{"formula": "Rb2CaH4", "sg": "I4/mmm, no. 139", "xc": "r2SCAN", "energy of formation [eV/atom]": -0.43}
{"formula": "Lu4Ni2C4N", "sg": "Pmm2, no. 25", "xc": "r2SCAN+rVV10", "energy of formation [eV/atom]": -0.78}
{"formula": "Li3Ti2GeB3O12", "sg": "I-4, no. 82", "xc": "r2SCAN", "energy of formation [eV/atom]": -2.62}
{"formula": "Hg2GeSe4", "sg": "I-42m, no. 121", "xc": "r2SCAN+rVV10", "energy of formation [eV/atom]": -0.27}
{"formula": "BaTeI", "sg": "P4/nmm", "xc": "r2SCAN+rVV10", "energy of formation [eV/atom]": -1.75}
{"formula": "ThPtSb", "sg": "P-6m2, no. 187", "xc": "r2SCAN", "energy of formation [eV/atom]": -1.15}
{"formula": "Pd3Te2", "sg": "R32, no. 155", "xc": "r2SCAN", "energy of formation [eV/atom]": -0.40}
{"formula": "Bi2MgHfO6", "sg": "P2_1/c, no. 14", "xc": "r2SCAN", "energy of formation [eV/atom]": -2.33}
{"formula": "ThGa2B2", "sg": "I4/mmm", "xc": "r2SCAN", "energy of formation [eV/atom]": -0.04}
{"formula": "LiH (lithium hydride)", "sg": "P6_3/mmc, no. 194", "xc": "r2SCAN+rVV10", "energy of formation [eV/atom]": -0.45, "measured": "LiH (rock-salt, Fm-3m): formation enthalpy -21.61 kcal/mol (298 K)"}
{"formula": "BAsO3", "sg": "Cc, no. 9", "xc": "r2SCAN", "energy of formation [eV/atom]": -1.88}
{"formula": "Y3HgInCl12", "sg": "C2/m, no. 12", "xc": "r2SCAN+rVV10", "energy of formation [eV/atom]": -2.18}
{"formula": "AlF3", "sg": "P6/mmm", "xc": "r2SCAN+rVV10", "energy of formation [eV/atom]": -3.89, "measured": "AlF3 (R-3c): formation enthalpy -1504 kJ/mol (298 K)"}
{"formula": "KAlF4 (potassium tetrafluoroaluminate)", "sg": "P4/mbm, no. 127", "xc": "r2SCAN", "energy of formation [eV/atom]": -3.65}
{"formula": "PbCd2I3Cl3", "sg": "R3", "xc": "r2SCAN+rVV10", "energy of formation [eV/atom]": -0.95}
{"formula": "HfN (hafnium nitride)", "sg": "P6_3/mmc, no. 194", "xc": "r2SCAN+rVV10", "energy of formation [eV/atom]": -1.61, "measured": "HfN (cubic, Fm-3m): formation enthalpy -88.24 kcal/mol"}
{"formula": "K6MnSe4", "sg": "P6_3mc, no. 186", "xc": "r2SCAN+rVV10", "energy of formation [eV/atom]": -1.31}
{"formula": "Rb2TeI2Br4", "sg": "I4/m, no. 87", "xc": "r2SCAN+rVV10", "energy of formation [eV/atom]": -1.08}
{"formula": "Li4MgWN4", "sg": "Pmmn, no. 59", "xc": "r2SCAN", "energy of formation [eV/atom]": -0.94}
{"formula": "SrGeS2", "sg": "P2_1/c, no. 14", "xc": "r2SCAN+rVV10", "energy of formation [eV/atom]": -1.40}
{"formula": "TlInS2 (thallium indium disulfide)", "sg": "R-3m, no. 166", "xc": "r2SCAN", "energy of formation [eV/atom]": -0.70}
{"formula": "Lu5Ir2", "sg": "C2/c, no. 15", "xc": "r2SCAN+rVV10", "energy of formation [eV/atom]": -0.73}
{"formula": "Tl3Cu3Ta2S8", "sg": "C2, no. 5", "xc": "r2SCAN", "energy of formation [eV/atom]": -0.79}
{"formula": "CaB3C3", "sg": "P-62m", "xc": "r2SCAN+rVV10", "energy of formation [eV/atom]": -0.19}
{"formula": "NaMgAs", "sg": "P4/nmm, no. 129", "xc": "r2SCAN", "energy of formation [eV/atom]": -0.80}
{"formula": "LiCaP", "sg": "P4/nmm", "xc": "r2SCAN+rVV10", "energy of formation [eV/atom]": -1.19}
{"formula": "BaMnSn", "sg": "P4/nmm, no. 129", "xc": "r2SCAN+rVV10", "energy of formation [eV/atom]": -0.55}
{"formula": "GdIrBeH2", "sg": "P6_3/mmc, no. 194", "xc": "r2SCAN", "energy of formation [eV/atom]": -0.61}
{"formula": "TiSnS2", "sg": "R-3m, no. 166", "xc": "r2SCAN+rVV10", "energy of formation [eV/atom]": -1.14}
{"formula": "KLaF4", "sg": "P4/mmm", "xc": "r2SCAN", "energy of formation [eV/atom]": -4.01}
{"formula": "TlCuHgI4", "sg": "I-4", "xc": "HSE06", "energy of formation [eV/atom]": -0.48}
{"formula": "LiBeI3", "sg": "C2/m, no. 12", "xc": "r2SCAN+rVV10", "energy of formation [eV/atom]": -0.91}